First-principles data

At the r2SCAN level, Ba2NiH6 (space group C2/m) shows a mass density of 4.23 g/cm3, an energy above the lowest-energy combination of other phases of 40 meV/atom and a cohesive energy (E_coh) of 3.00 eV atom⁻¹. At the r2SCAN level, W₄Rb₂O₁₃ (space group Cmm2, no. 35) shows a mass density of 6.67 g/cm3, an energy above the lowest-energy combination of other phases of 7 meV/atom and a cohesive energy (E_coh) of 6.07 eV atom⁻¹. According to r²SCAN+D4, BiCl3 (space group P63) has a mass density of 4.90 g/cm3. In experiments on BiCl3 (Pna21), the density is 4.75 g/cm³ (printed as specific gravity). At the r²SCAN+rVV10 level, Ca2BeI6 (space group Cm) shows a mass density of 4.21 g/cm3, an energy above the lowest-energy combination of other phases of 92 meV/atom and a cohesive energy (E_coh) of 3.25 eV atom⁻¹.